formula; system; theory; remark; C_Q (e²qQ/h) of ⁷¹Ga [MHz]
amorphous InGaZnO_x (In/Ga/Zn molar ratio 4/1/1); "Ga atom (bonded to 4 O; 3.10 Å from the defect) at interstitial H (charge -1; as a hydroxyl; nearest metals Zn at 2.4 Å, In at 2.7 Å, In at 3.1 Å, Ga at 3.1 Å and Ga at 3.2 Å)"; LAK on r²SCAN geometries; "such values missed their lab check; a learned potential made the glass; it may ionize in a larger cell; metals trap two of the electrons, and in HSE06 such forms are almost never as stable as charge +1; includes a lasting rearrangement of the glass"; 19.9